Computed values

| Compound | Space group | Case | experiment | Functional | Remark | Conduction-band effective mass [m_e] |
|---|---|---|---|---|---|---|
| CsHgTlCl$_6$ (cesium mercury thallium chloride) | P312, #149 | +3% strain along [11$\bar{2}$0], no Poisson relaxation | - | MVS | - | 1.10 |
| NaGaSe$_2$ (sodium gallium selenide) | Ibam, #72 | - | - | r²SCAN+D3(BJ) | - | 0.35 |
| BaPb$_5$O$_6$ (barium lead oxide) | C2/m, #12 | - | - | HSE06 | - | 0.31 |
| Li2MgCl4 | Cmmm | on the lattice of Li2MgBr4 | - | HSE06 | - | 0.43 |
| KGeO$_2$H | Cmcm, #63 | - | - | TASK | - | 2.03 |
| Zn$_3$STe$_2$ | Imm2, #44 | - | - | HSE06 | - | 0.15 |
| C$_{10}$H$_6$Tl$_2$F$_4$N$_4$ | C2/m, #12 | P = 1 GPa | - | GLLB-SC | - | 2.30 |
| Sc2Ge2S7 | C2/m | - | - | r2SCAN | - | 0.30 |
| MgCl$_2$ (magnesium chloride) | - | two-dimensional structure, biaxial strain ε$_∥$ = +0.5% | - | WC | doubtful: the differences between the cells may be largely numerical noise or rounding | 0.38 |
| C$_{10}$H$_8$I$_2$N$_2$Pt | C2/c, #15 | - | - | HSE06 | doubtful | 2.67 |
| In$_3$Ga$_5$Se$_5$S$_3$ | P3m1, #156 | (0001)-plane biaxial strain: +1.5%, cell clamped out of plane | - | r²SCAN+D3(BJ) | - | 0.16 |
| KO (potassium oxide) | Cmce, #64 | -1.5% [100] uniaxial strain | - | r2SCAN | - | 1.00 |
| SrLa$_2$SnO$_6$ (strontium lanthanum tin oxide) | R3, #146 | under biaxial strain of -1% in the (0001) plane | - | PBEsol | - | 0.54 |
| Y$_3$NbO$_7$ (yttrium niobium oxide) | Cmcm, #63 | (001)-plane biaxial strain: +2.4%, cell clamped out of plane | - | PBEsol | doubtful | 1.42 |
| BaSrAl$_4$Se$_4$Te$_4$ | C222, #21 | - | - | r2SCAN | - | 0.44 |
| AlSiGe$_2$C$_3$N | Pm, #6 | - | - | HISS+SOC | - | 0.37 |
| orthorhombic tridymite (SiO2) | C2221 | - | SiO2 (amorphous): electron mass 0.5 m_e (film, tunnelling effective mass, thermally grown thin oxide, Fowler-Nordheim tunnelling) | N12 | - | 0.62 |
| AlGaP$_2$Te$_4$Se$_4$ | P1, #1 | +1% strain along [100], no Poisson relaxation | - | HISS | - | 0.59 |
| C$_4$H$_6$N$_2$O$_4$ | P$\bar{1}$, #2 | - | - | TASK | doubtful | 6.55 |
| NiAs-type BaO | - | P = 12 GPa | BaO (phase not stated) at ambient pressure: electron mass 0.59 m_e (600 K, Hall mobility) | r2SCAN | - | 0.49 |
| Si$_4$H$_8$N$_2$S$_2$ | C2/c, #15 | - | - | GLLB-SC | - | 1.33 |
| Sr4SeTe3 | Cmmm | -1.2% uniaxial strain along [100] | - | HSE06 | doubtful | 0.35 |
| CF$_4$ | C2/c, #15 | - | - | LDA | - | 1.33 |
| Y3GaAl3P7 | R3m | on the lattice of In3GaAl3P7 | - | r2SCAN | - | 1.21 |
| PbCdSe2 | P3m1 | at 6 GPa | - | PBEsol | doubtful | 0.70 |
| Sn$_6$H$_{12}$N$_3$OP | R3m, #160 | - | - | rVV10 | - | 0.97 |
| B4P3As | R3m | - | - | PBEsol | - | 0.31 |
| SrTaNO$_2$ | Pmc2$_1$, #26 | +2% [010] uniaxial strain | - | PBEsol | - | 0.55 |
| CH$_7$N$_7$O$_4$ | Pc, #7 | - | - | rev-vdW-DF2 | doubtful | 6.06 |
| SrCu$_2$O$_2$ (strontium copper oxide) | I4$_1$/amd, #141 | under biaxial strain of +2% in the (100) plane | - | PBEsol | doubtful: two programs disagree under PBEsol | 0.52 |
| Mg7Se5Te2 | R3m | -1% uniaxial strain along [11-20] | - | PBEsol | - | 0.18 |
| Cd$_4$MgS$_4$Te | Imm2, #44 | - | - | PBEsol | - | 0.12 |